Crystal  Space group  System  Theory  Magnetic-ion contribution to the states at the poorer edge of the DMFT gap (0 if there is no gap or a wide band sets it) [%]
L12 Ni3Pd  Pm-3m  double counting: fixed, kelvin: 600  PBEsol+DMFT at 600 K with a fixed double counting  0.00